A Mo atom (in Cl3H3MoN2; bonded to N and 3 Cl, and to O of the surface) of the adsorbed product of the step O-MoCl4* + N2H4 → O-MoCl3(NHNH2)* + HCl (earlier: MoCl5 binds at O-H and loses Cl as HCl) on silanol-terminated SiO2 (α-cristobalite, (101) face) with 4.9 single ≡Si–OH sites per nm² (surface concentration Γ = 0.61 nm⁻²) was studied in r2SCAN+rVV10 (remark: the product may have lower forms), where its bond length d(Mo-N) equals 1.97 angstrom, its shortest Mo-Cl bond distance equals 2.26 angstrom, its max. Mo-Cl bond distance equals 2.43 angstrom, its length of the Mo-O bond to the substrate equals 1.86 angstrom and its height along the surface normal, measured from the adsorbate-free slab's topmost heavy atom equals 1.4 angstrom.